r²SCAN+D3(BJ) run on TaNbPt6 (Pmm2) (remark: doubtful: it includes the strain energy of another functional's geometry) finished: ΔH_mix relative to TaPt3 (Pmmn) and NbPt3 (Pmmn) = -0.074 meV atom⁻¹